crystal; space group; case; theory; volume [Å3/atom]
AgAu; P4/nmm; -; r²SCAN-L; 18
CrB-type SiY; Cmcm; -; PET-MAD-S 1.6 (machine-learned potential); 22
LaLi2NaP2; P-3m1; -; DFT-r2SCAN; 19
MoN4Ru2Ti; P3m1; -; DFT-HSE06; 10
FrKF2; R-3m; -; DFT-r2SCAN; 24
CSi7; I-42m; at a pressure of 2.5 GPa; DFT-PBEsol; 17
HgTe4Zn3; Pmm2; -; DFT-PBEsol; 29
GeTaY; P4/nmm; -; HISS+SOC; 21
BaSe4Tl2; Cccm; -; PET-OMat-S (machine-learned potential); 34
CoNiSn4; R-3m; -; HSE12s; 19
GaRh3; Fmmm; -; DFT-r2SCAN; 14
Cd4SSe3; R-3m; -; rev-vdW-DF2; 23
In2ScTi5Ag4; I4/mmm; -; DFT-r2SCAN; 18
WTaSi2; P-6m2; -; BEEF-vdW; 16
AlMn2Si; Immm; -; DFT-r2SCAN; 12
BaHMgP; P6_3mc; -3% equibiaxial strain in (0001); PET-OMAD-S+D3(BJ) (machine-learned potential); 21
N2Ti3W; Imma; -; r²SCAN+SOC; 12
AuBr3Cs4; Cmmm; -; r²SCAN+D4; 48
C2Mg; C2/m; -; DFT-HSE06; 12
S2SeTeZn4; I-42m; -; MACE-MPA-0 (machine-learned potential); 23
Ti2CuPdGa2; P-6m2; -; DFT-r2SCAN; 15
Cu2NiPt; P4/mmm; -; r²SCAN-L; 13
KPSSe2; Immm; -; PET-OMAD-S (machine-learned potential); 27
As3Ga4P; R3m; -; GFN1-xTB (tight binding); 24